Calculated properties

Ga4NAs2Sb (I-42m, tetragonal), substitutional O on the N site (ON), 1-in-4 replacement / GGA-PBEsol / ΔE_sub: -1.44 eV